DFT results

Within r2SCAN, P substituting for Cu at the metastable form of the Σ5 (310)[001] symmetric tilt grain boundary in θ-CuAl2 (substituting for Cu 1.5 Å from the boundary plane, one solute atom per 0.91 nm²) (remark: not checked against measurements; the solute relaxes over 1 Å off that site) is found to have a solute segregation energy, referenced to a substitutional site in bulk CuAl2 (negative values favour segregation) of -0.44 eV. Within PBEsol, Si substituting for Al at the coincidence interface of Al-terminated θ-CuAl2(001) with O-terminated α-quartz SiO2(0001) (one solute atom per 1.08 nm², matched at 3:5 surface cells, rotated by 15°, SiO2 strained by 3.5% and -0.4%) (remark: not checked against measurements; an idealized interface, with no sites tried inside the SiO2; the partner has distorted) is found to have a minimum segregation energy over all sites, relative to a substitutional site in bulk CuAl2 (negative if bound) of -0.21 eV. S substituting for Cu at the metastable form of the coincidence interface of Al-terminated θ-CuAl2(001) with Ta-terminated WC-type TaN(0001) (substitutional on Cu (2.1 Å from the interface plane, one solute per 1.08 nm²), 3:15 commensurate cells, misorientation 15°, TaN strains 0.1% and -3.7%) was studied in r2SCAN (remark: not checked against measurements; an idealized interface, with no sites tried inside the TaN; the clean interface may be only metastable), where its solute segregation energy, referenced to a substitutional site in bulk CuAl2 (negative values favour segregation) equals -1.19 eV.